Computed values

| Crystal | Case | Method | Remark | Standard Gibbs energy difference (products − reactants) at 25 °C [kJ/mol] |
|---|---|---|---|---|
| aqueous conversion of [AsO3(H3SiO4)]²⁻ (tetrahedral, singlet, ligand bound by 1 O, protonated at O ×3) to [AsO2(H2SiO4)(OH)]²⁻ (tetrahedral, singlet, ligand bound by 1 O, protonated at O ×2) | balanced by liquid water; ligand, in any protonation state: silicate | LC-ωPBE-D3(BJ)/SMD//B3LYP-D4 with no outer waters | not checked against measurements | -1.6 |
| aqueous conversion of [Ga(C6H19N4)(OH)(H2O)2]³⁺ (octahedral, singlet, ligand bound by 3 amine N, protonated at amine N) to [Ga(C6H18N4)(H2O)2]³⁺ (octahedral, singlet, ligand bound by 4 amine N) | balanced by liquid water; ligand, in any protonation state: triethylenetetramine | ωB97M-V/SMD//B3LYP-D4 with no outer waters | not checked against measurements | -0.6 |
| aqueous conversion of [MoO2(C4H4O5)(OH)(H2O)]⁻ (distorted octahedral, singlet, ligand bound by 1 alcohol O and 1 carboxyl O, protonated at carboxyl O) to [MoO2(C4H4O5)(OH)]⁻ (trigonal bipyramidal, singlet, ligand bound by 1 alcohol O and 1 carboxyl O, protonated at carboxyl O) | balanced by liquid water; ligand, in any protonation state: L-malate | r2SCAN-D4/SMD//B3LYP-D4 with no outer waters | not checked against measurements | 0.9 |
| aqueous conversion of [WO2(C2H3O2)(OH)(H2O)2] (distorted octahedral, singlet, ligand bound by 1 carboxyl O) to [WO2(C2H3O2)(OH)(H2O)] (octahedral, singlet, ligand bound by 2 carboxyl O) | balanced by liquid water; ligand, in any protonation state: acetate | ωB97M-V/SMD//B3LYP-D4 with no outer waters | not checked against measurements | -6.4 |
| aqueous conversion of [Mg(C10H12N2O8)(H2O)]²⁻ (distorted octahedral, singlet, ligand bound by 2 amine N and 3 carboxyl O) to [Mg(C10H12N2O8)]²⁻ (octahedral, singlet, ligand bound by 2 amine N and 4 carboxyl O) | balanced by liquid water; ligand, in any protonation state: ethylenediaminetetraacetate | LC-ωPBE-D3(BJ)/SMD//B3LYP-D4 with no outer waters | not checked against measurements | -17.9 |
| aqueous conversion of [Ce(NO3)(H2O)7]²⁺ (capped square antiprismatic, doublet, ligand bound by 2 O) to [Ce(NO3)(H2O)6]²⁺ (dodecahedral, doublet, ligand bound by 2 O) | balanced by liquid water; ligand, in any protonation state: nitrate | PBE0-D3(BJ)/SMD//B3LYP-D4 with no outer waters | not checked against measurements | -2.1 |
| aqueous conversion of [Ce(C3H2O4)2(H2O)4]⁻ (square antiprismatic, doublet, ligand bound by 4 carboxyl O) to [Ce(C3H2O4)2(H2O)4]⁻ (capped octahedral, doublet, ligand bound by 3 carboxyl O) | ligand, in any protonation state: malonate | LC-ωPBE-D3(BJ)/SMD//B3LYP-D4 with no outer waters | not checked against measurements | 13.7 |
| aqueous conversion of [Sn(C2H7O7P2)(H2O)4]⁺ (roughly square pyramidal, singlet, ligand bound by 1 phosphoryl O, protonated at alcohol O and phosphoryl O ×3) to [Sn(C2H7O7P2)(H2O)2]⁺ (seesaw, singlet, ligand bound by 2 phosphoryl O, protonated at alcohol O and phosphoryl O ×3) | balanced by liquid water; ligand, in any protonation state: 1-hydroxyethane-1,1-diphosphonate | PBE0-D3(BJ)/SMD//B3LYP-D4 with no outer waters | not checked against measurements | -8.8 |